Computed values

Q: What does DFT-PBE give for neutral silicon on the germanium site (Si_{Ge}) (site 2 of 3) in ordered Si0.5Ge0.375Sn0.125 in No. 160 (32-atom supercell, elemental reference states)?
A: The formation energy is 0.1 eV.

Task: estimate the DFT-PBEsol result for a neutral missing silicon atom (v_{Si}) (site 2 of 2) in Nb2Si3C5 in No. 8 (30-atom supercell, elemental reference states).
Answer: formation energy 2.2 eV